Calculated properties

PtNi3Al4 (Cmmm, orthorhombic)
functional: HSE06
average volume per atom: 12.4 Å³/atom

CsK2InCl6 (R3, rhombohedral)
functional: SG4
remark: doubtful: it includes the strain energy of another functional's geometry
enthalpy of formation: -1.61 eV/atom